Simulation summary

crystal	space group	case	functional	work function Φ [eV]
trigonal N1 O1 Ti6	#163	(2-1-12) surface plane	r²SCAN	4.02
tetragonal Al1 Be1 Ta4	#124	(001) surface plane	r²SCAN	4.77
Er3Cu4Ge4	Immm	(114) surface	r²SCAN	4.05
monoclinic C4 Nb5 Zr1	#12	(11-1) surface plane	r²SCAN	3.35
orthorhombic C2 Ga1 Hf4	#63	(023) surface plane	r²SCAN	3.65
cubic In1 Pt7	#225	(110) surface plane	r²SCAN	4.98
orthorhombic B2 Dy1 Fe5	#71	(130) surface plane	r²SCAN	3.97
rhombohedral P1 Te2 Ti2	#166	(0001) surface plane	r2SCAN+rVV10	5.09
orthorhombic C1 In2 Th3	#65	(100) surface plane	r²SCAN	3.09
orthorhombic Nb8 Ru1	#69	(012) surface plane	r2SCAN+rVV10	3.70
trigonal Hf6 N2 O1	#162	(2-1-11) surface plane	r²SCAN	3.84
monoclinic As2 Sc5	#15	(30-1) surface plane	r²SCAN	3.20